| Formula | Symmetry | Case | Method | Mean nearest-neighbour (NN) spacing [Å] | z_max − z_min of the atomic positions [Å] | Length of lattice vector a [Å] | Unit cell dimension b [Å] |
|---|---|---|---|---|---|---|---|
| ZrSeTe | P2₁/m | nanosheet, layer number N = 1 | r2SCAN+D3(BJ) | 2.754 | 3.616 | 3.904 | 6.745 |